When the initial uptake of tetrakis(dimethylamido)hafnium after the inhibitor bis(dimethylamino)dimethylsilane (100 Pa; a layer with a one-molecule gap in each cell wherever it stays) on TiN(111) with a full O layer on the sites of the next N layer and one third of the O terminated by H, versus amorphous HfO2 (6.7 OH/nm²) (precursor gas at 10 Pa) is calculated with transition-state theory on r2SCAN+rVV10 (no better than guessing on published processes) (remark: this method missed its lab check on sticking probabilities; first steps on ideal surfaces, not a film's selectivity; one patch of a glass that a learned potential made; this approach missed its lab check on selectivity; uptake on HfO2 may be too high; uptake on oxidised TiN is rough), the log10 of the uptake rate on oxidised TiN over that on HfO2 (150 °C) is 0.0, the log10 of the uptake rate on oxidised TiN over that on HfO2 (250 °C) is 0.0 and the log10 of the uptake rate on oxidised TiN over that on HfO2 (350 °C) is 0.0.